First-principles data

1. alpha-CdSO4 [Pmn21], (100) surface, 6.5 Å film: PBEsol ⟨dNN⟩ 1.606 Å, separation of the film's two opposite outermost atomic planes 5.617 Å, shortest interatomic distance 1.471 Å
2. ZrSnO4 [I41/amd], (001) surface, 3.4 Å film: PBE ⟨dNN⟩ 1.831 Å, separation of the film's two opposite outermost atomic planes 3.739 Å, shortest interatomic distance 1.515 Å
3. Ti₂ZrO [Cmmm], (100)-oriented surface, 4.7 Å slab: PBE ⟨dNN⟩ 2.148 Å, separation of the film's two opposite outermost atomic planes 2.616 Å, shortest interatomic distance 2.075 Å
4. InSc₂YN₄ [I4/mmm], (100)-oriented surface, 4.6 Å slab: PBEsol ⟨dNN⟩ 2.180 Å, separation of the film's two opposite outermost atomic planes 2.769 Å, shortest interatomic distance 2.076 Å
5. 3R-molybdenum(IV) sulfide, ultrathin sheet, 5-layer stack: PBE+D3(BJ) ⟨dNN⟩ 2.400 Å, thickness between the outermost atoms 27.18 Å, average interlayer spacing 6.011 Å
6. Li5In4 [P-3m1], (11-20) surface, 4.7 Å film: PBEsol ⟨dNN⟩ 2.837 Å, separation of the film's two opposite outermost atomic planes 3.174 Å, shortest interatomic distance 2.806 Å
7. ordered InSe₀.₅S₀.₅ [R3m], ultrathin sheet, 3-layer stack: r2SCAN+D3(BJ) ⟨dNN⟩ 2.583 Å, thickness between the outermost atoms 21.80 Å, average interlayer spacing 8.290 Å
8. HfTiO4 [Pmn21], (100) surface, 3.9 Å film: PBEsol ⟨dNN⟩ 1.834 Å, separation of the film's two opposite outermost atomic planes 2.438 Å, shortest interatomic distance 1.805 Å
9. FeB-type titanium monosilicide [Pnma], (001)-oriented surface, 7.5 Å slab: PBE ⟨dNN⟩ 2.461 Å, separation of the film's two opposite outermost atomic planes 6.624 Å, shortest interatomic distance 2.371 Å
10. ε-gallium monoselenide, ultrathin sheet, 4-layer stack: PBE+D3(BJ) ⟨dNN⟩ 2.467 Å, thickness between the outermost atoms 28.65 Å, average interlayer spacing 7.940 Å
11. ordered NbAs₀.₅P₀.₅ [Pc], (010)-oriented surface, 4.8 Å slab: PBEsol ⟨dNN⟩ 2.512 Å, separation of the film's two opposite outermost atomic planes 4.042 Å, shortest interatomic distance 2.434 Å
12. BaSeS [Cc], (010)-oriented surface, 4.8 Å slab: PBEsol ⟨dNN⟩ 2.498 Å, separation of the film's two opposite outermost atomic planes 3.577 Å, shortest interatomic distance 2.241 Å
13. disilicon dinitride oxide (Si₂N₂O) [Cmc2₁], (010)-oriented surface, 11.1 Å slab: PBE ⟨dNN⟩ 1.669 Å, separation of the film's two opposite outermost atomic planes 9.799 Å, shortest interatomic distance 1.619 Å
14. AgCrSeTe [R3m], (11-20) surface, 5.6 Å film: LDA ⟨dNN⟩ 2.510 Å, separation of the film's two opposite outermost atomic planes 4.004 Å, shortest interatomic distance 2.389 Å
15. mercury(II) sulfide (HgS), thin (110)-oriented layer, t ≈ 12 Å, outermost S atoms replaced with Te: PBEsol ⟨dNN⟩ 2.532 Å, thickness between the outermost atoms 11.56 Å, nearest-neighbor distance between a substituted site and the rest of the film 2.748 Å
16. SnPtS [P2₁3], (001)-oriented surface, 9.2 Å slab: PBEsol ⟨dNN⟩ 2.400 Å, separation of the film's two opposite outermost atomic planes 7.445 Å, shortest interatomic distance 2.280 Å
17. Hf₂CN [P4/mmm], (110)-oriented surface, 6.8 Å slab: PBEsol ⟨dNN⟩ 2.221 Å, separation of the film's two opposite outermost atomic planes 4.690 Å, shortest interatomic distance 2.155 Å
18. ordered Sn₀.₅Ge₀.₅S₀.₅Se₀.₅ [Pmc2₁], ultrathin sheet, 4-layer stack: rev-vdW-DF2 ⟨dNN⟩ 2.568 Å, thickness between the outermost atoms 19.26 Å, average interlayer spacing 5.473 Å
19. rock-salt TiN [Fm-3m], (001) surface, 12.6 Å film: PBEsol ⟨dNN⟩ 2.057 Å, separation of the film's two opposite outermost atomic planes 10.63 Å, shortest interatomic distance 1.970 Å
20. MnFe3 [P-6m2], (11-20) surface, 6.1 Å film: PBEsol (remark: doubtful) ⟨dNN⟩ 2.320 Å, separation of the film's two opposite outermost atomic planes 4.721 Å, shortest interatomic distance 2.302 Å
21. ordered Ta₀.₅Nb₀.₅C [P-6m2], (11-20)-oriented surface, 7.4 Å slab: PBE ⟨dNN⟩ 2.085 Å, separation of the film's two opposite outermost atomic planes 5.986 Å, shortest interatomic distance 2.028 Å
22. cadmium dichloride (CdCl₂) [R-3m], ultrathin sheet, 2-layer stack: r2SCAN+D3(BJ) ⟨dNN⟩ 2.643 Å, thickness between the outermost atoms 8.782 Å, average interlayer spacing 5.884 Å
23. ordered Sn₀.₅Si₀.₅O₂ [P-42₁m], (100)-oriented surface, 4.5 Å slab: PBEsol ⟨dNN⟩ 1.695 Å, separation of the film's two opposite outermost atomic planes 4.030 Å, shortest interatomic distance 1.634 Å
24. IrMoO5 [Amm2], (010) surface, 9.9 Å film: PBE ⟨dNN⟩ 1.881 Å, separation of the film's two opposite outermost atomic planes 8.820 Å, shortest interatomic distance 1.771 Å
25. SnGe2Te3 [Cm], (010) surface, 4.3 Å film: PBE ⟨dNN⟩ 2.874 Å, separation of the film's two opposite outermost atomic planes 2.425 Å, shortest interatomic distance 2.835 Å
26. PbBr2 [P-3m1], sheet, 2 layers: rev-vdW-DF2 ⟨dNN⟩ 3.057 Å, thickness between the outermost atoms 9.761 Å, average interlayer spacing 6.362 Å
27. GaIn₂Sb₂As [Cm], (010)-oriented surface, 6.7 Å slab: PBE ⟨dNN⟩ 2.628 Å, separation of the film's two opposite outermost atomic planes 5.155 Å, shortest interatomic distance 2.450 Å
28. ordered RuGe₀.₅Si₀.₅ [P2₁], (100)-oriented surface, 4.8 Å slab: PBEsol ⟨dNN⟩ 2.420 Å, separation of the film's two opposite outermost atomic planes 3.280 Å, shortest interatomic distance 2.368 Å
29. α-moly disilicide [I4/mmm], (001)-oriented surface, 7.8 Å slab: PBEsol ⟨dNN⟩ 2.521 Å, separation of the film's two opposite outermost atomic planes 6.264 Å, shortest interatomic distance 2.504 Å
30. BaNCSCl [P21/m], (010) surface, 7.0 Å film: r2SCAN ⟨dNN⟩ 1.969 Å, separation of the film's two opposite outermost atomic planes 5.254 Å, shortest interatomic distance 1.177 Å
31. rocksalt magnesium monosulfide, (110)-oriented surface, 14.6 Å slab: PBEsol ⟨dNN⟩ 2.515 Å, separation of the film's two opposite outermost atomic planes 12.96 Å, shortest interatomic distance 2.441 Å
32. MoTaSe₄ [Cm], ultrathin sheet, 1L: PBE+D3(BJ) ⟨dNN⟩ 2.558 Å, thickness between the outermost atoms 3.352 Å, unit-cell edge length a 3.366 Å, cell length b 5.834 Å